{"compound": "O interstitial near the interface of SiO2 on the (0001) and (000-1) faces of 4H-SiC, model 3", "system": "0.3 Å into the 4H-SiC from interface 1, the Si face, (0001), of 4H-SiC against SiO2, bonded to 2 Si at charge 0, bonded to 2 Si at charge -2", "method": "HISS", "remark": "one site in one model; a metastable level in HSE06; the defect moves or rebonds away from this site; its depth differs with its charge; the same calculation in HSE06 missed its lab check", "transition level above valence band of 4H-SiC (0/-1) [eV]": 2.31}